DFT results

1. clean m-HfO2(-111), one impact of a neutral 50 eV Ne atom, incident along the normal, on a line that passes 0.80 Å from O 1.2 Å below the top and 1.59 Å from Hf 1.2 Å below the top, slab at 0 K: r2SCAN molecular dynamics (remark: not checked against measurements; one trajectory, not a mean) z_top − z_Ne for the Ne that stays, relaxed, with z_top the host's highest atom 2.4 Å, distance from the Ne that stays to the nearest O atom (after relaxing) 2.35 Å, number of unrestored bonds in the slab between the remaining atoms, after relaxing 4, number of bonds formed anew between the slab's remaining atoms, relaxed structure 3